Compound & Symmetry & System & Method & Remark & Result \\
\hline
ZrGeSi4N8 & No. 6 & - & MACE-MPA-0+D3(BJ) (machine-learned potential) & - & largest normal-mode wavenumber at the simulation cell's Brillouin-zone center 947.1 cm^-1 \\
Sc6Ga2AlInN10 & No. 38 & - & PET-OMat-S+D3(BJ) (machine-learned potential) & - & largest normal-mode wavenumber at the simulation cell's Brillouin-zone center 680.1 cm^-1; ΔE_mix vs. I4mm Sc3GaAlN5 and I4mm Sc3GaInN5 8.990 meV per atom \\
SnGeO4 & No. 5 & - & SevenNet-0 (machine-learned potential) & - & largest normal-mode wavenumber at the simulation cell's Brillouin-zone center 883.5 cm^-1 \\
ZrSnO4 & I41/a & - & r²SCAN+D3(BJ) & - & largest normal-mode wavenumber at the simulation cell's Brillouin-zone center 730.3 cm^-1 \\
LaYH6O6 & No. 174 & - & SevenNet-0 (machine-learned potential) & - & largest normal-mode wavenumber at the simulation cell's Brillouin-zone center 3707 cm^-1 \\
wurtzite BP & No. 186 & - & MACE-MPA-0 (machine-learned potential) & - & largest normal-mode wavenumber at the simulation cell's Brillouin-zone center 509.5 cm^-1 \\
In4Sb3As & No. 215 & - & CHGNet 0.3.0 (machine-learned potential) & - & largest normal-mode wavenumber at the simulation cell's Brillouin-zone center 130.1 cm^-1; ΔE_mix vs. F-43m InSb and F-43m InAs 1.587 meV per atom \\
MoO3 & No. 129 & - & MACE-MPA-0 (machine-learned potential) & - & largest normal-mode wavenumber at the simulation cell's Brillouin-zone center 1011 cm^-1 \\
Ca4MgPb3Ge4 & P-43m & - & SevenNet-l3i5 (machine-learned potential) & - & largest normal-mode wavenumber at the simulation cell's Brillouin-zone center 202.4 cm^-1 \\
HgSb2O6 & P-31m & - & PBE & - & largest normal-mode wavenumber at the simulation cell's Brillouin-zone center 624.0 cm^-1 \\
cubic PbZrO3 & Pm-3m & - & PBEsol & - & largest normal-mode wavenumber at the simulation cell's Brillouin-zone center 836.1 cm^-1 \\
InGa2AlSb3As & No. 8 & - & PBE & - & largest normal-mode wavenumber at the simulation cell's Brillouin-zone center 313.3 cm^-1; ΔE_mix vs. Cm InGa2AlSb4 and Cm InGa2AlAs4 33.19 meV per atom \\
ZrSnGeSiO8 & No. 6 & - & rigid-ion Morse (force field) & - & largest normal-mode wavenumber at the simulation cell's Brillouin-zone center 950.6 cm^-1 \\
AlBN2 & - & freestanding sheet & WC & - & largest normal-mode wavenumber at the simulation cell's Brillouin-zone center 1281 cm^-1 \\
CsRbMg2Cl6 & No. 187 & - & PBE+D3(BJ) & doubtful & largest normal-mode wavenumber at the simulation cell's Brillouin-zone center 374.4 cm^-1 \\
rock salt MgSe & - & - & r²SCAN+D3(BJ)-ATM & - & largest normal-mode wavenumber at the simulation cell's Brillouin-zone center 227.2 cm^-1 \\
In2SbP & No. 115 & - & r²SCAN & - & largest normal-mode wavenumber at the simulation cell's Brillouin-zone center 285.7 cm^-1 \\
NaLiBaCa5N2 & No. 38 & - & PET-OMAD-S (machine-learned potential) & - & largest normal-mode wavenumber at the simulation cell's Brillouin-zone center 516.0 cm^-1; ΔE_mix vs. P-6m2 NaLiBa6N2 and P-6m2 NaLiCa6N2 12.20 meV per atom \\
Pb2SeS & No. 123 & - & rSCAN & - & largest normal-mode wavenumber at the simulation cell's Brillouin-zone center 95.86 cm^-1; ΔE_mix vs. Fm-3m PbS and Fm-3m PbSe 13.75 meV per atom \\
B6N3AsP2 & No. 157 & - & LDA & - & largest normal-mode wavenumber at the simulation cell's Brillouin-zone center 981.3 cm^-1; ΔE_mix vs. P3m1 B2NP and P3m1 B2NAs -0.997 meV per atom \\
NbWHfTiO8 & No. 6 & - & MACE-MPA-0 (machine-learned potential) & - & largest normal-mode wavenumber at the simulation cell's Brillouin-zone center 681.1 cm^-1; ΔE_mix vs. Pm NbWTi2O8 and Pm NbWHf2O8 6.249 meV per atom \\
Cd3HgTe4 & No. 215 & - & PBE & - & largest normal-mode wavenumber at the simulation cell's Brillouin-zone center 138.2 cm^-1; ΔE_mix vs. F-43m HgTe and F-43m CdTe 2.408 meV per atom \\
SrCaPbSnO6 & No. 8 & - & SevenNet-0+D3(BJ) (machine-learned potential) & - & largest normal-mode wavenumber at the simulation cell's Brillouin-zone center 651.7 cm^-1 \\
SbTaS4 & - & freestanding sheet & PBE & - & largest normal-mode wavenumber at the simulation cell's Brillouin-zone center 338.9 cm^-1 \\